First-principles data

When the reaction Si-Si + H2 → Si-H + H-Si of one molecule with one Si-Si bond in glassy SiO_x at x = 1.75 (Si₄₀O₇₀ structural model) (one typical site, d(Si–Si) = 2.35 Å, attacked Si bound to 3 O + 1 Si, leaving Si to 3 O + 1 Si, ∠(attacked–leaving–neighbor) = 105°, 112°, 116°) is calculated with PBE0-D3(BJ) on r2SCAN+rVV10 geometries (remark: the same calculation in r2SCAN+rVV10 missed its lab check on reaction energies; the glass is a bond-switching model), the net reaction energy E_rxn (reference: molecule in vacuum and empty glass matrix, negative values favorable) is 0.10 eV. We ran rev-vdW-DF2 on Hf(NH₃)I(a) → HfI(a) + NH₃(a), HfN(100), Hf/N termination (remark: this method puts whole depositions too far uphill) and found that its reaction energy with each species adsorbed separately is 0.09 eV. When the dissociation of adsorbed Me-amd into CH₃NC(CH₃)NCH₂* and H* on Co/Si-terminated CoSi₂(110) (Me-amd: N,N'-dimethylacetamidinate) is calculated with r2SCAN+rVV10//rev-vdW-DF2 (remark: not checked against measurements), the reaction energy with each species adsorbed separately is -0.31 eV. We ran rev-vdW-DF2 on NH₃_ads + Cl_ads → NH₂_ads + HCl_ads on the Al-terminated D023-ZrAl₃(110) surface (remark: not checked against measurements) and found that its reaction energy with each species adsorbed separately is 0.97 eV. We ran rev-vdW-DF2 on r2SCAN+rVV10 geometries on the reaction In-O + H2 → In-H + H-O of one molecule with one In-O bond in a-In₂O₃ (site: one bond selected for low TS energy, length: 2.13 Å, attacked In neighbours: 5 O, leaving O neighbours: 4 In, angles to the bond at O: 102°, 112°, 141°) (remark: the same calculation in r2SCAN+rVV10 missed its lab check on reaction energies; a learned potential made the glass; other bonds change too; the search is unsure in glasses with a metal; reducing the cations instead may be far more favourable; includes a lasting rearrangement of the glass) and found that its net reaction energy E_rxn (reference: molecule in vacuum and empty glass matrix, negative values favorable) is 0.43 eV. We ran r2SCAN+rVV10//rev-vdW-DF2 on the decomposition of surface-bound N₂H₄ to surface-bound NH₂NH and H on Mo(110) with 7.1 coadsorbed CO per nm² (cell cross-section 1.12 nm^2) (remark: not checked against measurements) and found that its reaction energy with each species adsorbed separately is -0.74 eV. When the reaction HCOOH* + F* → HCOO* + HF* on Ir(100) is calculated with optB88-vdW//rev-vdW-DF2 (remark: not checked against measurements), the reaction energy with each species adsorbed separately is -0.33 eV. When the reaction O-H* + WF6 → O-WF5* + HF (first ligand exchange) on β-Si₃N₄(0001) (OH: 6.0/nm², NH: 6.0/nm²) (periodic cell with a 1.50 nm² cross section) is calculated with rev-vdW-DF2//r2SCAN+rVV10 (remark: not checked against measurements), the reaction energy with reactants and products at infinite separation is -0.03 eV, the energy of the separated products relative to the separated reactants for the best site identified is -0.09 eV, the reaction energy from isolated reactants to adsorbed products (before desorption) is -0.15 eV and the E_des of the gas-phase product is 0.12 eV. When H₂* → 2 H* on Si-terminated WSi₂(112) (tetragonal phase) at 12.1 O nm⁻² precoverage (simulation cell of 1.24 nm² in the surface plane) is calculated with RPBE//rev-vdW-DF2 (remark: not checked against measurements; the surface itself rearranges; the layer rearranges into a higher form than its reference, and a lower one may exist; may include a further rebuilding of the surface; the products may have a lower form, or attract), the reaction energy with each species adsorbed separately is 0.11 eV. When the reaction AlH(Cp)* → Al(Cp)* + H* on Al-terminated NiAl(100) is calculated with rev-vdW-DF2 (remark: this method puts whole depositions too far uphill; an adsorbate's ring lies on the surface, and has nearly left its metal), the reaction energy with each species adsorbed separately is 0.04 eV. When the reaction Pt(CH3)3(Cp)* + O* → Pt(cyclo[CCHCHCHCH])(CH3)3* + OH* on Pt(111) is calculated with rev-vdW-DF2 (remark: this method puts whole depositions too far uphill; an adsorbate's ring lies on the surface, and has nearly left its metal; a pose with a barely broken bond is lower), the reaction energy with each species adsorbed separately is -1.59 eV. When the reaction cyclo[CCHCHCHCH]* → CHCHCHCHC* on Al/Cu-terminated θ-CuAl2(101) is calculated with r2SCAN+rVV10//rev-vdW-DF2 (remark: not checked against measurements), the reaction energy with each species adsorbed separately is 0.60 eV. When the etch step *WOF2 + *F → WOF3(g) (the W is an adatom, and takes F from the terrace) on W(110) with a terrace F coverage of 0.9 nm⁻² (lateral cell area of 1.13 nm²) is calculated with r2SCAN+rVV10 (remark: not checked against measurements), the ΔE to the adsorbed final state, prior to desorption is 0.37 eV and the reaction energy to the adsorbed product in its lowest form found is -0.11 eV. When the reaction Hf(MeCp)2(CH3)* → Hf(MeCp)2* + CH3* on Si-terminated HfSi(210) (axes b < c < a) is calculated with RPBE//rev-vdW-DF2 (remark: this method puts whole depositions too far uphill), the reaction energy with each species adsorbed separately is 0.73 eV. We ran r2SCAN+rVV10//rev-vdW-DF2 on the step TiI₄* + SiCl₃* → TiI₃* + SiCl₃I* on the Si/Ti-terminated (131) facet of C54-TiSi₂ (axes a < b < c) (remark: this method puts whole depositions too far uphill; an adsorbate has partly split) and found that its reaction energy with each species adsorbed separately is 0.78 eV. When the etch step (*Si)SiCl3 + *Ge-Cl → *Si-*Ge + SiCl4(g), where the two that stay were already bonded before the step (SiCl4 leaving, with a neighbour's Cl; once the site has reacted with 2 HCl) on (100)-oriented Si₀.₅Ge₀.₅ with a 2×1 surface whose dimer atoms each carry one Cl (site: Si, initial bonds (Å): Cl 2.04, Cl 2.04, Cl 2.04, Si 2.38, bond broken: 2.38 Å, cell area: 1.22 nm²) is calculated with rev-vdW-DF2//r2SCAN+rVV10 (remark: not checked against measurements; includes the strain of a crowded layer; may include the relief of strain in an etched pit; one random arrangement of the alloy), the reaction energy, products adsorbed (before desorption) is 0.48 eV. We ran rev-vdW-DF2 on r2SCAN+rVV10 geometries on the reaction Si-CH3 + CH3OH → Si-OCH3 + CH4 of one molecule with one Si-CH3 bond in methyl-terminated OSG (SiCOH) with Me/Si = 1.0 (Si₂₂C₂₂O₃₃H₆₆ cell) (lowest value found among bonds of this type) (remark: the same calculation in r2SCAN+rVV10 missed its lab check on reaction energies; the glass is a bond-switching model) and found that its ΔE_r (free gas + empty glass → reacted glass + free gaseous byproduct, < 0 if favorable) is -1.30 eV. We ran rev-vdW-DF2 on the reaction cyclo[C(O)CHCH2CHCHCHCHCH]* + O* → cyclo[C(O)CCH2CHCHCHCHCH]* + OH* on Rh(100) (remark: not checked against measurements) and found that its reaction energy with each species adsorbed separately is 0.46 eV. When the reaction N2H4 → NHNH2* + H* (dissociative adsorption) on monoclinic-phase WO₃(001) with no adsorbates (1.08 nm² slab cell) is calculated with rev-vdW-DF2//r2SCAN+rVV10 (remark: not checked against measurements; charge probably enters the slab's conduction band, so it's sensitive to the k-mesh and method), the E_rxn (product vs. separated reactants) is -0.51 eV. When the reaction O-H* + SiH(NMe2)3 → O-SiH(NMe2)2* + HNMe2 (first ligand exchange) on hydroxylated m-HfO₂(1̄11) (2.3 terminal OH nm⁻², 2.3 bridging OH nm⁻²) (periodic cell with a 1.31 nm² cross section) is calculated with rev-vdW-DF2//r2SCAN+rVV10 (remark: not checked against measurements; other bonds change too), the reaction energy with reactants and products at infinite separation is -0.99 eV. When cyclo[CH(SiI₂)CHCHCHCH]* ⟶ (Cp)* + SiI₂* on Mo₅Si₃(110) with Si termination is calculated with r2SCAN+rVV10//rev-vdW-DF2 (remark: not checked against measurements), the reaction energy with each species adsorbed separately is 0.25 eV. We ran rev-vdW-DF2 on the reaction HI* → H* + I* on Ru(0001) precovered with 0.6 cymene per nm² (1.59 nm² cell, cymene: p-cymene) (remark: not checked against measurements; an adsorbed state may be short-lived) and found that its reaction energy with each species adsorbed separately is -2.19 eV. We ran r2SCAN+rVV10//rev-vdW-DF2 on the splitting of surface-bound TaCl₅ into adsorbed TaCl₄ and one chlorine adatom on the aluminum-terminated (110) face of Al₃Ta precovered with 4.3 iodine atoms per square nanometer (simulation cell of 1.4 nm² in the surface plane) (remark: this method puts whole depositions too far uphill; the layer rearranges into a higher form than its reference, and a lower one may exist; an adsorbed state may be short-lived) and found that its reaction energy with each species adsorbed separately is -0.34 eV. We ran RPBE//rev-vdW-DF2 on the SiBrCl* → SiCl* + Br* step on ZrSi₂(021) with Si termination and axes c < a < b (remark: not checked against measurements) and found that its reaction energy with each species adsorbed separately is -0.87 eV. We ran r2SCAN+rVV10//rev-vdW-DF2 on the reaction SiH₄* → SiH₃* + H* on Si-terminated Mo₃Si(110) precovered with 3.0 CO per nm² (simulation cell of 1.35 nm² in the surface plane) (remark: not checked against measurements) and found that its reaction energy with each species adsorbed separately is 0.06 eV. When the reaction Ru(EtCp)2* → Ru(cyclo[C(CH2CH2)CHCHCHCH])(EtCp)* + H* on Al/Ru-terminated RuAl(110) is calculated with RPBE//rev-vdW-DF2 (remark: this method puts whole depositions too far uphill; an adsorbate's ring lies on the surface, and has nearly left its metal), the reaction energy with each species adsorbed separately is -0.35 eV. We ran rev-vdW-DF2 on the reaction Ni(CO)* → Ni* + CO* on Ni/Si-terminated NiSi(010) (axes b < a < c) (remark: this method puts whole depositions too far uphill) and found that its reaction energy with each species adsorbed separately is 0.46 eV. We ran r2SCAN+rVV10 on the reaction La-O + CH3OH → La-OCH3 + H-O of one molecule with one La-O bond in a-La₂O₃ (lowest value found among bonds of this type) (remark: this method missed its lab check on reaction energies; a learned potential made the glass; the search is unsure in glasses with a metal; may be too high, as the bonds picked for it gave no value; the attacked bond doesn't fully break) and found that its net reaction energy E_rxn (reference: molecule in vacuum and empty glass matrix, negative values favorable) is -1.03 eV. When the dissociation of adsorbed CHNH₂ to adsorbed NH₂ and CH on Sc/Si-terminated ScSi(010) (c < a < b setting) is calculated with optB88-vdW//rev-vdW-DF2 (remark: not checked against measurements), the reaction energy with each species adsorbed separately is -1.52 eV. When the reaction O-H* + Ni(iPr-amd)2 → O-Ni(iPr-amd)* + HiPr-amd (first ligand exchange; iPr-amd = N,N'-diisopropylacetamidinato) on SiO₂(101) surface (α-cristobalite) bearing 4.9 OH/nm² as single silanols (1.63 nm² slab cell) is calculated with ωB97M-V//r2SCAN+rVV10 (remark: not checked against measurements; the path was followed in a higher electronic state), the reaction energy from separated reactants to adsorbed products, before desorption is -1.91 eV and the desorption energy of the gas-phase product is 1.50 eV. When the conversion of Ta(CH₃)₂(NH)Cl₂* + H* to Ta(CH₃)(NH)Cl₂* + CH₄* on the N termination of ε-TaN(101̄1) is calculated with RPBE//rev-vdW-DF2 (remark: this method puts whole depositions too far uphill), the reaction energy with each species adsorbed separately is -0.75 eV. We ran rev-vdW-DF2//r2SCAN+rVV10 on the reaction O-H* + O-Y(OH)2* → (O)2Y(OH)* + H2O (condensation; following O-H* + YCp3 → O-Y(C5H5)2* + CpH and then O-Y(C5H5)2* + H2O → O-Y(C5H5)(OH)* + CpH and then O-Y(C5H5)(OH)* + H2O → O-Y(OH)2* + CpH; the grafted Y is bonded to one O and two OH of the surface) on hydroxylated α-Al₂O₃(0001) surface with 15.3 nm⁻² of bridging OH (periodic cell with a 1.37 nm² cross section) (remark: not checked against measurements) and found that its reaction energy to the separated products is 1.49 eV, its ΔE (reaction, separated products, best site found) is 1.17 eV, its E_adsorbed products − E_reactants, before desorption is 0.60 eV and its E_des of the gas-phase product is 0.89 eV.